Q: What does MACE-MPA-0 (machine-learned potential) give for Fe$_{2}$RhAu$_{5}$Al$_{4}$ in I4/mmm, tetragonal?
A: The Debye temperature from elastic wave velocities is 173.0 K.

Q: What does r2SCAN give for LiPtPd$_{2}$ in Cmmm, orthorhombic?
A: The Debye temperature from elastic wave velocities is 302.5 K.

Q: What does PBEsol give for Pd$_{8}$CuIn$_{2}$ in C2/m, monoclinic?
A: The Debye temperature from elastic wave velocities is 286.6 K.

Q: What does PET-MAD-S 1.6 (machine-learned potential) give for Sc$_{3}$AsS in P2$_{1}$/m, monoclinic?
A: The Debye temperature from elastic wave velocities is 452.4 K.